Computed values

the gas-phase reaction ZrCl3(NEtMe) → ZrCl2(NEtMe) + Cl was studied in a collision-limit estimate on PBE0-D3(BJ) (remark: not checked against measurements), where its log10 of the upper-bound first-order rate constant (s⁻¹) in the high-pressure limit at 200 °C equals -36.7, its log10 of the upper-bound first-order rate constant (s⁻¹) in the high-pressure limit at 300 °C equals -27.4 and its log10 of the upper-bound first-order rate constant (s⁻¹) in the high-pressure limit at 400 °C equals -20.8. the gas-phase reaction TeCl(OiPr) → TeCl + OiPr was studied in a collision-limit estimate on CCSD(T)//PBE0-D3(BJ) (remark: not checked against measurements; spin-orbit coupling is treated only roughly), where its log10 of the upper-bound first-order rate constant (s⁻¹) in the high-pressure limit at 200 °C equals -7.5, its log10 of the upper-bound first-order rate constant (s⁻¹) in the high-pressure limit at 300 °C equals -3.0 and its log10 of the upper-bound first-order rate constant (s⁻¹) in the high-pressure limit at 400 °C equals 0.2.